First-principles data

[PET-OMat-S (machine-learned potential)] ZnHgMg2SeS3 (Cm): bulk elastic modulus = 54 GPa
[MACE-MPA-0 (machine-learned potential)] FeCrRhRuP4 (Pm): bulk elastic modulus = 165 GPa
[DFT (PBEsol)] NaYTl2Cl6 (R-3): bulk elastic modulus = 17 GPa
[PET-OMat-S (machine-learned potential)] Mn3Nb2Ge (P6_3/mmc): bulk elastic modulus = 146 GPa
[PET-OMat-S+D3(BJ) (machine-learned potential)] Ga3Ir3TiHf2Ca3 (Imm2): bulk elastic modulus = 129 GPa
[DFT (PBEsol)] Ni4Ru8V3Ti (I4/mmm): bulk elastic modulus = 277 GPa
[r2SCAN meta-GGA] TiZrAs (I4/mmm): bulk elastic modulus = 145 GPa
[MACE-MPA-0 (machine-learned potential)] HfTaCrN3 (C2/m): bulk elastic modulus = 209 GPa